Calculated properties

Task: estimate the r²SCAN+rVV10 result for a (011)-oriented surface of HfGeSe4 in No. 14.
Answer: E_surf 0.27 J/m²

Q: What does r²SCAN give for a (001)-oriented surface of Hf6Hg4Bi2N3 in No. 12?
A: The E_surf is 0.28 J/m².

Task: estimate the r²SCAN result for a (100)-oriented surface of magnesium aluminum oxide spinel.
Answer: E_surf 1.42 J/m²
Experiment gives MgAl2O4 (spinel, Fd-3m) a mean surface energy of 1.8 J/m² (surface enthalpy, derived indirectly, oxide melt solution calorimetry).

Task: estimate the r²SCAN+rVV10 result for a (010)-oriented surface of Pb8Bi9Te9 in No. 44.
Answer: E_surf 0.34 J/m²